{"formula": "Si vacancy near the SiO2/Si(111) interface", "case": "Δz = 1.5 Å into Si from interface 2, site with coordination 4 (all Si)", "xc": "HSE06", "remark": "one site in one model; one charge is only metastable; a nearby site is lower; a lower state of another sort isn't counted; includes a wider rearrangement of the stack; the carrier is trapped on other atoms nearby; this method missed its lab check; includes rebonding", "defect level for the vertical transition from charge -2 to -1, measured from the silicon valence band edge [eV]": 0.97, "ionic relaxation energy in charge state -1 after a vertical transition from charge state -2 [eV]": 0.65, "offset ΔQ of the potential energy minima in the configuration coordinate diagram, -1/-2 [amu^½ Å]": 24.0}
{"formula": "a Si vacancy near the interface of Si3N4 on Si(111)", "case": "3.7 Å into the Si from interface 1, at a site bonded to 4 Si", "xc": "HSE06", "remark": "one site in one model; the defect moves or rebonds away from this site; this method missed its lab check", "defect level for the vertical transition from charge 0 to -1, measured from the silicon valence band edge [eV]": 1.10, "ionic relaxation energy in charge state -1 after a vertical transition from charge state 0 [eV]": 0.19, "defect level for the vertical transition from charge -1 to 0, measured from the silicon valence band edge [eV]": 0.74, "ionic relaxation energy in charge state 0 after a vertical transition from charge state -1 [eV]": 0.18, "offset ΔQ of the potential energy minima in the configuration coordinate diagram, 0/-1 [amu^½ Å]": 2.1}